Computed values

As3Rh4Si (space group Pm, No. 6) was studied in r2SCAN meta-GGA, where its real permittivity ε′ at 633 nm equals 14 and its imaginary relative permittivity (2nk) at 633 nm equals 21.